Simulation summary

Compound  Method  Remark  Ea,fwd (from the adjacent pre-TS minimum) [eV]  Reverse reaction barrier, Eb,rev, from the minimum reached by downhill relaxation from the TS to the product side [eV]
CH2C(CH2)CHO* + O* -> CH2C(CH2)CO* + OH* on Ru (0001)  non-spin-polarized r2SCAN+rVV10//rev-vdW-DF2 in VASP  the same calculation in rev-vdW-DF2 missed its lab check; these minima needn't be the lowest  1.219  0.988